{"formula": "Rb2ZnGe", "sg": "Cmcm", "xc": "DFT (PBEsol)", "remark": "without LO-TO splitting", "highest-frequency Γ mode without LO–TO splitting [cm^-1]": 267}